Computed values

zero-bias MIM junction of FE Hf0.5Zr0.5O2(001) (Pca2_1) with W(110) on both sides, thickness 8 cation layers, ordered alloy, bcc-W strained to the film's in-plane lattice, single domain, abrupt interfaces, cubic fluorite as the polarization reference, top interface enriched by 1/2 H per outermost cation, polarization pointing down by TASK on r²SCAN+rVV10 geometries (remark: not checked against measurements) → out-of-plane internal field E_int in the film (positive if parallel to the polarization) 1.6 MV/cm